Calculated properties

When an I atom (bonded to Ti; accepting 2 H bonds from O; one of 3 alike) of intact adsorbed TiI4 on amorphous HfO2 surface at a coverage of 6.7 OH per nm² (0.84 nm⁻² coverage) is calculated with r2SCAN ΔSCF on r2SCAN+rVV10 geometries (remark: not checked against measurements; one small patch, and a learned potential made the glass), the core-level I 3d5/2 binding-energy shift (relative to I bonded to Ti in gaseous titanium tetraiodide) is -2.59 eV, the initial-state part of the I 3d5/2 shift (relative to I bonded to Ti in gaseous titanium tetraiodide) is -1.67 eV and the final-state (screening) part of the I 3d5/2 shift (relative to I bonded to Ti in gaseous titanium tetraiodide) is -0.92 eV.